Formula, Space group, Method, Result
Al4GePd3Sr2, P-4m2, r2SCAN, quadrupole coupling size (Ge) 56.3 MHz; highest NQR line (Ge) 9.38 MHz
Cu3S3Sc, R-3, r2SCAN, quadrupole coupling size (Sc) 3.61 MHz; highest NQR line (Sc) 0.774 MHz; field gradient Vzz (S) 1.31 ×10²¹ V/m²; field gradient's asymmetry (S) 0.39; quadrupole coupling size (S) 2.19 MHz; highest NQR line (S) 1.12 MHz
ClK2NaO, Amm2, r2SCAN+rVV10, quadrupole coupling size (Na) 15.1 MHz; highest NQR line (Na) 7.56 MHz; field gradient Vzz (O) 2.54 ×10²¹ V/m²; field gradient's asymmetry (O) 0.00; quadrupole coupling size (O) 1.57 MHz; highest NQR line (O) 0.472 MHz
AlCa2Ge2, P4/mbm, r2SCAN, quadrupole coupling size (Al) 2.39 MHz; highest NQR line (Al) 0.717 MHz; field gradient Vzz (Ge) -13.3 ×10²¹ V/m²; field gradient's asymmetry (Ge) 0.16; quadrupole coupling size (Ge) 62.8 MHz; highest NQR line (Ge) 10.4 MHz
Ag2IO6Y, R-3, r2SCAN, quadrupole coupling size (I) 11.7 MHz; highest NQR line (I) 3.51 MHz; field gradient Vzz (O) 14.1 ×10²¹ V/m²; field gradient's asymmetry (O) 0.17; quadrupole coupling size (O) 8.73 MHz; highest NQR line (O) 2.60 MHz
FePd2Rh, Pmmn, r2SCAN, quadrupole coupling size (Pd) 23.6 MHz; highest NQR line (Pd) 7.08 MHz
HfZr2AuN, P4/mmm, r2SCAN, quadrupole coupling size (Zr) 58.9 MHz; highest NQR line (Zr) 17.6 MHz; field gradient Vzz (N) 0.17 ×10²¹ V/m²; field gradient's asymmetry (N) 0.00; quadrupole coupling size (N) 0.082 MHz; highest NQR line (N) 0.061 MHz
AlLaMg, P6_3/mmc, r2SCAN, quadrupole coupling size (Mg) 0.830 MHz; highest NQR line (Mg) 0.249 MHz; field gradient Vzz (Al) -1.32 ×10²¹ V/m²; field gradient's asymmetry (Al) 0.00; quadrupole coupling size (Al) 4.68 MHz; highest NQR line (Al) 1.41 MHz